Computed values

* BH3 adsorbed on Ru(0001) precovered with 1 ML H in fcc hollows, molecularly adsorbed at 0.99 per nm²: vdW-DF2 (remark: not checked against measurements; counts from the monomer, though the vapour can be largely dimers; a bond of the surface opens) adsorption energy, defined as E(adsorbate/surface) − E(surface) − E(free adsorbate) -0.61 eV